DFT results

Calculations on a C atom (in CHO2Ru; bonded to H and 2 O) of the adsorbed product of the step O-Ru(C5H5)* + HCOOH → O-Ru(O2CH)* + CpH (earlier: RuCp2 binds at O-H and loses Cp as CpH) on α-cristobalite SiO2(101) surface with 4.9 single silanol groups per nm² (0.61 nm⁻² coverage) with r2SCAN ΔSCF on r2SCAN+rVV10 geometries (remark: not checked against measurements; the product may have lower forms; less sure, as electrons probably drifted into a level that the hole pulls down) yield a ΔBE(C 1s) vs. C bonded to H and 2 O in HCOOH(g) of -1.84 eV and a final-state part of the C 1s XPS binding-energy shift relative to C bonded to H and 2 O in isolated HCOOH of -2.39 eV. With RPBE ΔSCF on r2SCAN+rVV10 geometries, we obtain for a C atom (bonded to 3 H and Si; one of 3 alike) of intact adsorbed SiMe3(OMe) on distorted cubic TaN(100) without adsorbates (0.65 nm⁻² coverage) (remark: not checked against measurements; the thin slab distorts; the surface is metastable, as it has a lower form; the slab is probably too thin, so it may be 0.4 eV off; at best metastable, as a reacted form is lower; a charge-transfer final state, so the main line may lie higher) a core-level C 1s binding-energy shift (relative to C bonded to 3 H and Si in gaseous SiMe3(OMe), after adding the adsorbate-free surface's work function) of -0.62 eV. Calculations on a C atom (in C2H5Zn; bonded to 2 H, C and Zn) of the adsorbed product of the step ZnEt2 → ZnEt* + Et* on clean Ag(111) (0.87 nm⁻² coverage) with r2SCAN ΔSCF on r2SCAN+rVV10 geometries (remark: not checked against measurements; the product may have lower forms) yield a core-level C 1s binding-energy shift (relative to C bonded to 2 H, C and Zn in gaseous ZnEt2, after adding the adsorbate-free surface's work function) of -1.78 eV, an initial-state part of the C 1s shift (relative to C bonded to 2 H, C and Zn in gaseous ZnEt2, after adding the adsorbate-free surface's work function) of 0.47 eV and a final-state (screening) part of the C 1s shift (relative to C bonded to 2 H, C and Zn in gaseous ZnEt2, after adding the adsorbate-free surface's work function) of -2.25 eV. With PBEsol ΔSCF on r2SCAN+rVV10 geometries, we obtain for a C atom (bonded to O and Ru; one of 2 alike) of intact adsorbed RuCpEt(CO)2 on hydroxylated m-HfO2(-111) slab with 2.3 singly coordinated and 2.3 bridge-bonded OH groups per nm² of surface (0.76 nm⁻² coverage) (remark: not checked against measurements) a core-level C 1s binding-energy shift (relative to C bonded to O and Ru in gaseous RuCpEt(CO)2) of -0.09 eV. With HSE06 ΔSCF on r2SCAN+rVV10 geometries, we obtain for a C atom (bonded to H and 2 C; one of 3 alike) of intact adsorbed pyridine on bare Cu2O(111) (coverage 0.81 per nm²) (remark: not checked against measurements; another termination may be more stable; the surface is metastable, as it has a lower form; includes a rearrangement of the slab; less sure, as electrons probably drifted into a level that the hole pulls down) a C 1s core-level shift with respect to C with H and 2 C neighbors in free pyridine, mean over 3 such atoms of 0.13 eV. Calculations on a C atom (in a molecule with no bond to the surface; bonded to 3 H and N; one of 2 alike) of intact adsorbed 1,3-dimethylimidazol-2-ylidene on Si(100)-(2×1) with every dimer capped by one OH and one H, the OH groups aligned on one side of the row (0.85 nm⁻² coverage) with HSE06 ΔSCF on r2SCAN+rVV10 geometries (remark: not checked against measurements; the surface is metastable, as it has a lower form; at best metastable, as a reacted form is lower) yield a core-level C 1s binding-energy shift (relative to C bonded to 3 H and N in gaseous IMe) of -0.26 eV. Calculations on a C atom (bonded to 1 F at 1.39 Å and 3 C at 1.55 to 1.64 Å; bonded to the added F; 1.0 Å into the 4H-SiC from the interface at the Si face (0001) of 4H-SiC) at a regular C-C bond with added 2 F (charge 0; 0.4 Å into the 4H-SiC from the interface at the Si face (0001) of 4H-SiC) in a stack of SiO2 on the {0001} faces of 4H-SiC (structural model 4) with PBEsol ΔSCF on HSE06 geometries (remark: atoms' shifts narrowly missed their lab check; one small model of the interface; a bond of the stack has broken; the named bond stays whole, and another breaks) yield a ΔBE (C 1s, same atom, with defect minus without) of 1.79 eV, a C 1s core-level shift in the initial-state approximation, with respect to the same atom in the absence of the defect of 1.63 eV and a C 1s chemical shift due to final-state effects, relative to the same atom in the defect-free system of 0.16 eV. With PBEsol ΔSCF on r2SCAN+rVV10 geometries, we obtain for a C atom (in CH3; bonded to 3 H, and to 3 W of the surface) of reacted AlMe2(OiPr) (split into C4H10AlO (on W) and CH3 (on W)) on clean W(110) (0.88 nm⁻² coverage) (remark: not checked against measurements; other products may be lower) a C 1s core-level shift vs. C bonded to 3 H and Al in gaseous AlMe2(OiPr) (adsorbate-free surface work function added) of -0.25 eV. Calculations on a C atom (in C7H11NZr; bonded to H, 2 C and Zr; one of 5 alike) of the adsorbed product of the step O-H* + O-Zr(C5H5)(NMe2)2* → (O)2Zr(C5H5)(NMe2)* + HNMe2 (earlier: ZrCp(NMe2)3 binds at O-H and loses NMe2 as HNMe2) on hydroxylated hexagonal La2O3(0001) with a surface OH concentration of 10.0 × 10¹⁴ cm⁻² (0.83 nm⁻² coverage) with r2SCAN ΔSCF on r2SCAN+rVV10 geometries (remark: not checked against measurements; one of several forms of this termination; the surface is metastable, as it has a lower form; the product may have lower forms; a little less sure, as it converged slowly) yield a ΔBE(C 1s) vs. gas-phase ZrCp(NMe2)3 C bonded to H, 2 C and Zr of -1.66 eV and a final-state (screening) part of the C 1s shift (relative to C bonded to H, 2 C and Zr in gaseous ZrCp(NMe2)3) of -0.73 eV. With PBEsol ΔSCF on r2SCAN geometries, we obtain for a C dopant on an Al site adjacent to a Hf dopant on an Al site in alpha-Al2O3 (charge +2, atom: C with 3 O at 1.30 Å, part of the defect) (remark: such values missed their lab check; less sure, as charge may have moved towards the hole) a C 1s core-level binding energy shift relative to substitutional C on the Al site in charge state +1 of 0.32 eV. With r2SCAN ΔSCF on r2SCAN+rVV10 geometries, we obtain for a C atom (in C14H17Ru; bonded to H and 2 C, and to 3 Ta of the surface) of reacted Ru(EtCp)2 (split into C14H17Ru (on Ta) and H (on Ta)) on bare Ta(110) (coverage 0.81 per nm²) (remark: not checked against measurements; other products may be lower) a core-level C 1s binding-energy shift (relative to C bonded to H, 2 C and Ru in gaseous Ru(EtCp)2, the higher in binding energy of 2 such, after adding the adsorbate-free surface's work function) of -0.46 eV, an initial-state part of the C 1s shift (relative to C bonded to H, 2 C and Ru in gaseous Ru(EtCp)2, the higher in binding energy of 2 such, after adding the adsorbate-free surface's work function) of 2.24 eV and a final-state (screening) part of the C 1s shift (relative to C bonded to H, 2 C and Ru in gaseous Ru(EtCp)2, the higher in binding energy of 2 such, after adding the adsorbate-free surface's work function) of -2.70 eV. Calculations on a C atom (in C5H16NSi2; bonded to 3 H and Si; one of 5 alike) of reacted SiMe3(NHSiMe3) (split into C5H16NSi2 (on Ru) and CH3 (on Ru)) on bare Ru(0001) (coverage 0.99 per nm²) with r2SCAN ΔSCF on r2SCAN+rVV10 geometries (remark: not checked against measurements; other products may be lower) yield a core-level C 1s binding-energy shift (relative to C bonded to 3 H and Si in gaseous SiMe3(NHSiMe3), after adding the adsorbate-free surface's work function) of -0.56 eV. Calculations on a C atom (bonded to 2 H and C, and to Si of the surface) of intact adsorbed GaEt3 on beta-Si3N4 (0001) (clean surface) (0.67 nm⁻² coverage) with HSE06 ΔSCF on r2SCAN+rVV10 geometries (remark: not checked against measurements; the surface is metastable, as it has a lower form; partly dissociated, with a bond stretched by over 18%; at best metastable, as a reacted form is lower) yield a C 1s BE shift from C bonded to 2 H, C and Ga in gaseous GaEt3 of 0.61 eV. Calculations on a C atom (in C2H6N; bonded to 3 H and N; C-N 1.42 Å) of the adsorbed product of the step Ti(NMe2)4 → Ti(NMe2)3* + NMe2* on pristine AlN(10-10) (1.08 nm⁻² coverage) with PBEsol ΔSCF on r2SCAN+rVV10 geometries (remark: not checked against measurements; the product may have lower forms) yield a core-level C 1s binding-energy shift relative to C bonded to 3 H and N in gaseous Ti(NMe2)4, a mean over 8 such atoms of -0.28 eV. Calculations on Cl on C's site next to a vacancy of C in 4H-SiC (space group P63mc) (4H polytype, charge +3, on the C site with 4 Si at 1.89 Å and the C site with 4 Si at 1.88 to 1.90 Å, atom: C with 4 Si at 1.82 to 1.91 Å, 3.1 Å from the defect) with PBEsol ΔSCF on r2SCAN geometries (remark: such values missed their lab check) yield a ΔE_B(C 1s) relative to the same site in the perfect lattice of 1.40 eV and a C 1s BE shift referenced to the mean over C sites in the pristine host of 1.38 eV. Calculations on a C atom (bonded to H, 2 C and Ru; one of 3 alike) of intact adsorbed (2,4-dimethylpentadienyl)(ethylcyclopentadienyl)ruthenium on bare RuAl(110) (coverage 1.00 per nm²) with RPBE ΔSCF on r2SCAN+rVV10 geometries (remark: not checked against measurements; partly dissociated, with a bond stretched by over 18%) yield a core-level C 1s binding-energy shift (relative to C bonded to H, 2 C and Ru in gaseous Ru(EtCp)(dmpd), a mean over 3 such atoms, after adding the adsorbate-free surface's work function) of -0.59 eV.